With r2SCAN ΔSCF on r2SCAN+rVV10 geometries, we obtain for a surface Ti atom (bonded to 5 O, and to O of the adsorbate; 1.6 Å below the adsorbate-free surface's top heavy atom) beside the adsorbed product of the step O-Ti(C5Me5)(OMe)2* + H2O → O-Ti(C5Me5)(OH)(OMe)* + MeOH (earlier: Ti(C5Me5)(OMe)3 binds at O-H and loses OMe as MeOH) on hydroxylated anatase TiO2(001), with 4.7 terminal OH per nm² (coverage 0.78 per nm²) (remark: its lab check passed, but had no case like this; the real surface's full reconstruction is left out; the product may have lower forms; less sure for a transition metal in a compound) a Ti 2p3/2 initial-state shift vs. the substrate line of -0.02 eV.

With RPBE//r2SCAN+rVV10, we obtain for the ligand transfer O* + COF2 → O-COF* + F*, which hands F to a top Al atom (originally bonded to 3 O) on bare a-Al2O3 (1.11 nm² slab cell) (remark: not checked against measurements; one patch of a glass that a learned potential made) an E_ads of the reactant prior to reaction (more negative = stronger binding) of -0.57 eV and a reaction energy referenced to the separated reactants of -1.47 eV.

With TASK, we obtain for O_i near the Al2O3/Al0.25Ga0.75N(0001) interface (5.9 Å into the Al0.25Ga0.75N from interface 1, the Ga face, (0001), of Al0.25Ga0.75N against Al2O3, bonded to 1 Al + 3 Ga at charge +2, bonded to 1 Al + 2 Ga at charge -2) (remark: one site in one model; includes a wider rearrangement of the stack; the defect moves or rebonds away from this site; the same calculation in HSE06 missed its lab check) an effective correlation energy U_eff at charge state +1 of -0.12 eV and an effective correlation energy U_eff at charge state 0 of 1.88 eV.

Calculations on the gas-to-solid reaction forming one TiSi2(s) from TiCl4(g) and 12 SiH2I2(g), with 6 SiI4(g), 4 SiH3Cl(g) and 6 H2(g) as by-products with ωB97M-V with measured sublimation enthalpies and rev-vdW-DF2's formation energy of the solid (remark: this method missed its lab check) yield an enthalpy change of the reaction at 298 K of -1.02 eV.

Calculations on HCOOH(a) → CHOH(a) + O(a) on the Ru(0001) surface with a preadsorbed oxygen density of 9.8 atoms/nm² (slab cell with a surface area of 1.02 nm²) with harmonic transition-state theory on optB88-vdW//rev-vdW-DF2 (remark: the same calculation in rev-vdW-DF2 missed its lab check on clean surfaces' barriers; the barrier may be too high, as the path starts above the reactants' lowest state) yield a log₁₀ of the forward rate constant kf (s⁻¹) at 200 °C of -2.7, a log₁₀ of the forward rate constant kf (s⁻¹) at 300 °C of -0.1, a log₁₀ of the forward rate constant kf (s⁻¹) at 400 °C of 1.7, a log₁₀(k_−1/s⁻¹), reverse step, per site with θ = 1 for each reacting adsorbate, T = 300 °C of 6.0 and a log₁₀ of the reaction probability per gas-surface collision at 300 °C, without blocking by the layer of -8.9.

Calculations on monolayer Al2SSe2 in the α-In2Se3 structure with atomic sequence Se–Al–S–Al–Se from bottom to top (polar starting point (bottom metal in tetrahedra, top metal in octahedra), relaxed) with PBEsol (remark: not checked against measurements) yield an in-plane lattice constant of 3.689 Å, a vertical distance between the topmost and bottommost atoms of 6.04 Å, a middle anion height relative to the mean metal height, up positive of 0.361 Å, a perpendicular 2D polarization P⊥ (positive from bottom to top) of -17.17 pC/m and a change in electrostatic potential from the vacuum below to the vacuum above of -1.939 V.

Calculations on an O atom (bonded to 1 In and 2 Ga; to 2 In and 2 Ga without the defect; 3.26 Å from the defect) at interstitial H (charge -1; as a hydroxyl; nearest metals Ga at 2.5 Å, In at 2.6 Å, Ga at 2.8 Å, In at 2.9 Å and Ga at 2.9 Å) in amorphous In-Ga-O with In:Ga = 1:2 with HSE06 on r2SCAN geometries (remark: such values missed their lab check; a learned potential made the glass; metals trap two of the electrons, and in HSE06 such forms are almost never as stable as charge +1; includes a lasting rearrangement of the glass) yield an oxygen-17 quadrupolar coupling C_Q of 4.23 MHz.

With PBE0-D3(BJ) on r2SCAN+rVV10 geometries, we obtain for the reaction La-O + H2 → La-H + H-O of one molecule with one La-O bond in amorphous LaAlO3 (at one 2.22 Å bond picked for a low product, with the attacked La bonded to 6 O, and the leaving O to 3 La at angles of 118° and 127° to the bond) (remark: barely checked against measurements; a learned potential made the glass; probably about 0.2 eV too low, to judge by coupled cluster on molecules; the search is unsure in glasses with a metal; the attacked bond doesn't fully break) a TS energy (relative to the isolated molecule and bare glass) of 0.46 eV and a ΔE‡ relative to the molecule's lowest minimum beside the bond of 0.47 eV.

Calculations on the reaction SiH3CH3(g) + H* → SiH2CH3* + H2(g) (exchange with a surface group; the two bonds swap partners) at a surface Sn atom next to Ge on H-terminated Ge(001)-(2×1) (in-plane supercell area 2.56 nm²) with ωB97M-V//r2SCAN+rVV10 (remark: not checked against measurements; a lower path may exist) yield a forward reaction barrier from the adsorbed state of 2.45 eV, a transition-state energy relative to the separated reactants of 2.13 eV, an activation energy of the reverse reaction starting from the adsorbed products of 2.49 eV and an energetic span δE, max(Ej − Ei) with state j after state i, desorption included of 2.45 eV.

Calculations on the reaction Ta(NH3)(Cp)* → Ta(NH3)* + (Cp)* on N-terminated ε-TaN(10-11) with optB88-vdW//rev-vdW-DF2 (remark: the same calculation in rev-vdW-DF2 missed its lab check; the barrier may be far too high, as the path may not begin at the reactant's lowest pose; DFT didn't follow the whole path) yield a transition-state energy relative to the adsorbed reactant of 1.22 eV.

Calculations on the ligand transfer Cl* + CF3COOH → CF3COO* + HCl, which hands CF3COO to a top Mg atom (originally bonded to 5 Cl) on MgCl2(10-14) (1.56 nm² cell) with transition-state theory on HSE06-D3(BJ)//r2SCAN+rVV10 (remark: r2SCAN+rVV10 missed its lab check on barriers; a lower path may exist; the products lie above the transition state) yield a base-10 logarithm of the forward rate per unoccupied site in s⁻¹, from the gas at 1 Torr, 150 °C of 3.2, a base-10 logarithm of the forward rate per unoccupied site in s⁻¹, from the gas at 1 Torr, 250 °C of 2.6, a base-10 logarithm of the forward rate per unoccupied site in s⁻¹, from the gas at 1 Torr, 350 °C of 2.1, a log10 of the kinetic constant in s⁻¹ for the adsorbed molecule passing over the barrier at 150 °C of 5.0, a log10 of the kinetic constant in s⁻¹ for the adsorbed molecule passing over the barrier at 250 °C of 6.4 and a log10 of the kinetic constant in s⁻¹ for the adsorbed molecule passing over the barrier at 350 °C of 7.3.

With r2SCAN, we obtain for Ca/Si co-substituted wurtzite GaN with cation-site fractions of 8.33% Ca and 8.33% Si ((0001) film, 0% epitaxial strain, one Ga40Ca4Si4N48 SQS supercell, single-domain state) (remark: the same calculation in r2SCAN+rVV10 missed its lab check) an effective thin-film piezoelectric coefficient d33,f (substrate-clamped, along the surface normal) of 2.16 pm/V.

With LDA, we obtain for zinc blende Zn0.67Mg0.33O with La on 12.5% of the cation sites and compensating vacancies on 6.25% of the cation sites (stress-free, one quasi-random Zn23Mg16La6O48 cell) (remark: not checked against measurements) a ΔE vs. wurtzite (B4) of 20.5 meV per formula unit.

With r2SCAN, we obtain for Mn-doped InAs (F-43m, 5.6×10²⁰ cm⁻³, 3.12% of In sites substituted) (neutral dopant repeated periodically, cell clamped at the dopant-free r2SCAN+rVV10 lattice, SO coupling ignored) (remark: not checked against measurements) an rms hole–defect scattering matrix element of the dopant multiplied by supercell volume Ω, for q = 0.52 Å⁻¹ at 0.24 eV from the valence band maximum of 94 eV Å³.

Calculations on Zr on Si's site next to interstitial Na in α-quartz SiO2 (P3221) (charge 0, spin 1/2, about C1 symmetry, nucleus: O with 1 Si at 1.59 Å, 1 Zr at 2.06 Å and 1 Na at 2.25 Å, 2.06 Å from the atom with the most spin) with r2SCAN on HSE06 geometries (remark: this charge is never the stable one) yield a ¹⁷O NQCC of -2.68 MHz and a Voronoi spin population of the atom of 0.054 electrons.

With ωB97M-V/SMD//B3LYP-D4 with no outer waters, we obtain for the aqueous conversion of [Ti(C2H3O2)2(OH)3]⁻ (distorted octahedral, singlet, ligand bound by 3 carboxyl O) to [TiO(C2H3O2)2(OH)]⁻ (octahedral, singlet, ligand bound by 4 carboxyl O) (balanced by liquid water; ligand, in any protonation state: acetate) (remark: not checked against measurements) a ΔG°(25 °C) of -4.6 kJ mol⁻¹.